## Ni12WRe2 in I4/m, No. 87
optB86b-vdW results
calculated band-gap energy: 0.00 eV

## CaIrGa3 in I4mm, (100) surface, 8.4 Å film
HSE results
calculated band-gap energy: 0.00 eV

## AlZn3Ca(100) slab in I4mm, No. 107, t_film = 4.2 Å
HSEsol results
calculated band-gap energy: 0.00 eV

## Pd3Se in Cmcm, No. 63
HISS results
calculated band-gap energy: 0.00 eV

## Ru2USi2(100) slab in I4/mmm, No. 139, t_film = 8.2 Å
N12 results
remark: not the ground state
calculated band-gap energy: 0.00 eV
observed: bulk Ru2USi2 (I4/mmm): band gap = 0 eV (a metal, no gap)

## TiPtSi2 in Pmn21, (100) surface, 8.0 Å film
HSE results
calculated band-gap energy: 0.00 eV

## MoReTiS3Se3 in Cm, No. 8
v2-sregTM results
calculated band-gap energy: 0.00 eV

## AlInBP3(11-20) slab in P3m1, No. 156, t_film = 3.7 Å
GW (G₀W₀@r2SCAN) results
calculated band-gap energy: 3.06 eV

## Ir2Sc3Mg, thin film exposing the (110) face, slab thickness of about 9 Å, indexed in the ordered cell, Ir atoms nearest the surface replaced with Ni
HSE results
calculated band-gap energy: 0.00 eV

## CoMo4Ta5 in P4/mmm, No. 123
HSE results
calculated band-gap energy: 0.00 eV

## AsNO in Cc, No. 9
vdW-DF2 results
calculated band-gap energy: 1.76 eV

## Sn2Al3RhSc3(10-10) slab in P-62m, No. 189, t_film = 6.0 Å
HISS results
calculated band-gap energy: 0.00 eV